Computed values

Crystal & Space group & Functional & Result & experiment \\
\hline
galena (PbS) & - & r2SCAN & calculated bandgap energy 0.7 eV & band gap 0.41 eV (bulk) \\
In2Te2Se & Cc & r2SCAN+rVV10 & net magnetic moment μ 0.0 μB per atom & - \\